Q: What does r2SCAN+rVV10 give for Rh(111) slab, initially bare, with Br surface coverage of 1.3 atoms per square nanometre (in-plane supercell area: 0.75 nm2) (remark: from a provisional projection; its electronic state is in doubt; r2SCAN+rVV10's magnetism here may be an artefact)?
A: The mean Br–Rh pair ICOHP at the fcc adsorption site (added Br coordinated by 3 Rh) is -1.79 eV and the mean bromine–rhodium bond order from ICOBI for added bromine bound to 3 rhodium atoms in a face-centered cubic hollow site is 0.28.